Calculated properties

aqueous conversion of [VF3(OH)(H2O)2] (distorted octahedral, doublet) to [VF3(OH)(H2O)] (trigonal bipyramidal, doublet), balanced by liquid water by ωB97M-V/SMD//B3LYP-D4 with no outer waters (remark: not checked against measurements) → standard Gibbs energy change at 25 °C 13.9 kJ/mol
[NiCl2(H2O)4] = [NiCl2(OH)(H2O)3]⁻ + H⁺ in aqueous solution by r2SCAN-D4/SMD//B3LYP-D4 with 12 explicit outer waters (remark: the same calculation in ωB97M-V/SMD missed its lab check; the method's mean absolute error on like measurements is 2.6 log units) → pKa at 25 °C 8.1
Ta (space group Im-3m), free-standing (100) slab, 0.5 nm thick,, 3 atomic layers, 300 K, current along [011] by PBEsol + non-self-consistent spin-orbit coupling on rescaled r2SCAN geometries (remark: not checked against measurements) → ballistic conductance per width (Fermi level shifted by -0.2 eV) 8.25 G₀/nm, ballistic conductance per width (Fermi level shifted by -0.1 eV) 7.67 G₀/nm, ballistic conductance per width (Fermi level shifted by +0.1 eV) 4.61 G₀/nm, ballistic conductance per width (Fermi level shifted by +0.2 eV) 3.73 G₀/nm
Ca2Pd3Sb4 (space group I4/mmm), r2SCAN structure by LAK + Boltzmann transport with a constant mean free path (remark: not checked against measurements) → transverse orbital magnetoresistance Δρ/ρ (averaged over three axes, with field times mean free path at 100 T nm) 4.7 %, transverse orbital magnetoresistance Δρ/ρ (averaged over three axes, with field times mean free path at 1000 T nm) 100 %, longitudinal orbital magnetoresistance Δρ/ρ (averaged over three axes, with field times mean free path at 100 T nm) 1.6 %, longitudinal orbital magnetoresistance Δρ/ρ (averaged over three axes, with field times mean free path at 1000 T nm) 17 %
TiN(111) terminated by a full O overlayer where the next N plane would sit, with one H per three O, trichloro(cyclopentadienyl)hafnium adsorbed, 0.93 nm² cell by optB88-vdW//r2SCAN+rVV10 (remark: not checked against measurements) → molecular adsorption energy (negative if bound) -1.01 eV
clean ruthenium (0001) surface, bis(cyclopentadienyl)ruthenium adsorbed on a full inhibitor layer of acetylacetone (enol) (bound by Hacac → C5H7O2* + ½ H2; 2.5 per nm²), less one molecule per cell,, 1.57 nm² cell, gas at 10 Pa by transition-state theory on r2SCAN+rVV10 (remark: not checked against measurements; with estimated vibrations) → log10 of the equilibrium fractional coverage by the intact molecule, ignoring reactions (250 °C) -4.8
oxidation of SiH(SiH3)2-SiH3 (a cluster analogue of silicon) at its Si-Si linkage by H2O2 plus NH3 in aqueous media, 3 further explicit waters, etchant at 1 mol/L, its parts already together, multistep oxidation by LC-ωPBE-D3(BJ)/SMD//B3LYP-D4 (remark: this method missed its lab check; the change with temperature is unreliable) → log10 of the Eyring rate per bond in s⁻¹ (80 °C, 1 mol/L of preassociated etchant) -5.6
isolated neutral Be–Mg diatomic system, lowest electronic state found, classical scattering by the repulsive part of the potential, by centre-of-mass energy by scalar-relativistic MP2 (remark: not checked against measurements; less sure, as one determinant describes the pair poorly) → momentum-transfer cross section (at 100 eV) 1.47 Å², momentum-transfer cross section (at 300 eV) 0.702 Å², momentum-transfer cross section (at 1000 eV) 0.245 Å², momentum-transfer cross section (at 3000 eV) 0.0763 Å²
aqueous-phase reaction between H3PO4 and Ga(OH)2(NH2)(H2O) giving P(O)(OH)2(OGa(OH)2(H2O)) and NH3, undissociated molecules at 1 mol/L in pure water, no explicit solvent by DLPNO-CCSD(T)/CBS//B3LYP-D4 plus ωB97M-V/SMD solvation (remark: checked against only a few measurements) → Gibbs energy of reaction at 25 °C 6.1 kJ/mol
gas-phase dissociative electron attachment e⁻ + SiHEt → SiEt + H⁻ by ωB97M-V//ωB97X-D3(BJ) (remark: not checked against measurements) → thermochemical threshold energy at 0 K 2.50 eV
low-cristobalite SiO2(101) with 4.9 single silanol groups per square nanometre, reaction O-H* + Cu(acac)2 → O-Cu(acac)* + Hacac (first ligand exchange), 1.63 nm² cell by rev-vdW-DF2//r2SCAN+rVV10 (remark: r2SCAN+rVV10 missed its lab check on barriers) → activation barrier (from the adsorbed state) 0.48 eV, transition-state energy (relative to the separated reactants) -0.80 eV, reverse barrier (from the adsorbed products) 0.09 eV, overall barrier (largest rise from any state to a later one, desorption included) 1.41 eV
the gas-phase reaction CoCp(CO) + SiH3OH → CoH(OSiH3)Cp(CO), second reactant: a molecular model of a lone silanol, in its smallest model; surface modeled: silica by PBE0-D3(BJ)//ωB97X-D3(BJ) (remark: not checked against measurements) → activation enthalpy at 298 K (from separated reactants, singlet path) 97.1 kJ/mol
amorphous In-Ga-Zn oxide (In:Ga:Zn = 2:1:2), O atom (bonded to 2 In, 1 Ga and 1 Zn; 3.77 Å from the defect) at an O vacancy (charge 0; the missing O was bonded to 1 In and 2 Ga; nearest metals Ga at 1.2 Å, In at 1.9 Å, Ga at 2.1 Å, Ga at 3.3 Å and Zn at 3.4 Å) by r²SCAN (remark: not checked against measurements; a learned potential made the glass; it may ionize in a larger cell; with the core hole its sign may differ) → initial-state O 1s binding-energy shift (relative to its element's mean in the defect-free film) 0.12 eV, initial-state O 1s binding-energy shift (relative to the same atom without the defect) 0.02 eV
In-doped wurtzite GaN with In on 33.3% of cation sites, (0001) film at +3% biaxial strain, one quasi-random Ga32In16N48 cell, lowest unconstrained path found for polarization reversal in 48 formula units by PBEsol (remark: not checked against measurements) → switching barrier 89.8 meV per formula unit
cristobalite-like GeSe2 (space group I-42d), point defect Si_Ge by r2SCAN+rVV10 with HSE06 band edges (remark: a further charge may be stable) → only stable charge 0.00 e
Ru(CO)2(N2)⁻ + CO⁺ ion-pair channel of gas-phase Ru(CO)3(N2) under electron impact by PBE0-D3(BJ)//ωB97X-D3(BJ) (remark: not checked against measurements) → thermochemical threshold energy at 0 K 14.20 eV